Simulation summary

When the Te vacancy (VTe) in Cd3MgTe4 in I-42m (under the most favorable growth conditions for the defect) is calculated with r2SCAN+rVV10 with HSE06 band edges, the defect formation energy with E_F halfway between the VBM and CBM is 1.91 eV.

We ran r2SCAN+rVV10 with HSE06 band edges on Na vacancy in Na2AuSb in Cmcm (in the growth that favours it most) and found that its charge-state 0 formation energy (E_F at the VB maximum) is 1.16 eV and its charge-state -1 formation energy (E_F at the VB maximum) is 1.17 eV.

When a chemically disordered alloy of PbTe0.114Se0.886 in Fm-3m is calculated with r2SCAN+rVV10, the volume per atom is 29.5 A^3/atom.

We ran r²SCAN on NiAs-type STi(10-10) (outermost layer S, subsurface 2 Ti) and found that its azimuthally averaged tensile surface stress is 0.2 N/m.

We ran r2SCAN+rVV10 on S3Ti(001) in P2_1/m (outermost layer 2 S, subsurface Ti, from the bulk band edges) and found that its electron affinity is 5.11 eV.

When the neutral Co vacancy (VCo) in BCo4La in P6/mmm (Wyckoff position 2c at (1/3, 2/3, 0), Co-rich limit) is calculated with r²SCAN, the formation energy E_f is 0.88 eV.

We ran r2SCAN with HSE06 band edges on a substitutional Al impurity at the Mg site (AlMg) in CuGaMg2Se4 in I-42m (under the most favorable growth conditions for the defect) (remark: further charges may be stable) and found that its defect formation energy with E_F halfway between the VBM and CBM is 0.09 eV.

We ran r2SCAN+rVV10 on BiCl6Yb in C2 and found that its size of the spin moment per ytterbium atom with spin-orbit interaction included is 0.79 Bohr magnetons.

We ran r2SCAN+rVV10 with HSE06 band edges on a substitutional Ni impurity at the Bi site (NiBi) in Bi2SSe2 in Pnma (Wyckoff site 4c, atomic coordinates 0.01, 0.25, 0.17) (remark: further charges may be stable) and found that its ZPL energy for hole capture by the +2 charge state is 0.96 eV, its reorganization energy for hole capture by the q = +2 defect is 0.61 eV, its average vibrational quantum for hole capture by a center of charge +2 is 17 meV, its lower limit of the Huang-Rhys parameter for hole capture at q = +2 is 36.8 and its classical barrier for nonradiative hole capture in charge state +2 is 0.05 eV.

We ran r²SCAN on Ga3Mg3Pd(001) in C2/m (outermost layer MgGa, subsurface Ga) and found that its E_vac − E_F is 4.21 eV.

When a Zn self-interstitial (Zn(i)) in MgS4Zn3 in I-42m is calculated with HSE (remark: further charges may be stable), the (2+/+) defect level above the top of the valence band is 2.90 eV, the (2+/+) defect level below the bottom of the conduction band is 0.72 eV, the (+/0) defect level above the top of the valence band is 2.90 eV and the (+/0) defect level below the bottom of the conduction band is 0.71 eV.

When Li on Mg's site in Ba2MgSi2O7 in C2/c (in the growth that favours it most) is calculated with r2SCAN with HSE06 band edges (remark: further charges may be stable), the defect formation energy with E_F halfway between the VBM and CBM is 0.04 eV.

We ran r2SCAN+rVV10 on Ca(N3)2·2H2O in P2_1/c and found that its electron affinity of an isolated layer is 0.98 eV, its layer thickness between outermost atomic planes is 4.22 Å, its interlayer spacing in the crystal is 5.43 Å and its distance of closest approach between atoms of different layers is 1.82 Å.

We ran r²SCAN on the neutral O vacancy (VO) in Ag2O7W2 in P-1 (2i site at (0.34, 0.23, 0.51), O-rich conditions) and found that its unrelaxed E_form is 5.35 eV and its change in total magnetization is 0.0 Bohr magnetons.

When the vanadium vacancy (Vac(V)) in brannerite-type MgO6V2 is calculated with r2SCAN with HSE06 band edges, the (3+/2+) defect level above the top of the valence band is 0.42 eV, the (3+/2+) defect level below the bottom of the conduction band is 3.74 eV, the (2+/+) defect level above the top of the valence band is 1.22 eV, the (2+/+) defect level below the bottom of the conduction band is 2.93 eV, the (+/0) defect level above the top of the valence band is 1.50 eV and the (+/0) defect level below the bottom of the conduction band is 2.66 eV.

When the (001) surface of C12H12HoNaO12 in C2221 (ending in O over O and O, from the bulk band edges) is calculated with HSE (remark: 4f levels left out), the electron affinity is 3.87 eV.